First-principles data

PET-OMAD-S (machine-learned potential) run on MgGePBi in R3m (remark: without LO-TO splitting) finished: maximum zone-center phonon frequency (no LO-TO splitting) = 393 cm^-1
SevenNet-0 (machine-learned potential) run on tetragonal PbSrHf2O6 in P4/mmm (remark: without LO-TO splitting) finished: maximum zone-center phonon frequency (no LO-TO splitting) = 760 cm^-1
PET-OMat-S (machine-learned potential) run on trigonal WSiC2 in P3m1, +1.5% isotropic strain within the (0001) plane (remark: without LO-TO splitting) finished: maximum zone-center phonon frequency (no LO-TO splitting) = 736 cm^-1
PBE run on trigonal ordered ZnS0.5Se0.5 in P3m1, +2% biaxial strain in (0001), no Poisson relaxation (remark: without LO-TO splitting) finished: maximum zone-center phonon frequency (no LO-TO splitting) = 276 cm^-1
RPBE run on rhombohedral ordered PbS0.5Se0.5 in R-3m, shear strain of +4.5% between the [1-100] and [0001] directions (remark: without LO-TO splitting) finished: maximum zone-center phonon frequency (no LO-TO splitting) = 190 cm^-1
PET-OMat-S+D3(BJ) (machine-learned potential) run on trigonal ordered Cd0.5Hg0.5Te in P3m1, -1% isotropic strain within the (0001) plane (remark: without LO-TO splitting) finished: maximum zone-center phonon frequency (no LO-TO splitting) = 146 cm^-1
PET-OMat-S (machine-learned potential) run on LiAgV2O4 in P2/m (remark: without LO-TO splitting) finished: maximum zone-center phonon frequency (no LO-TO splitting) = 640 cm^-1
PBE run on purple plague (AuAl2) in Fm-3m, -1.6% [001] uniaxial strain (remark: without LO-TO splitting) finished: maximum zone-center phonon frequency (no LO-TO splitting) = 265 cm^-1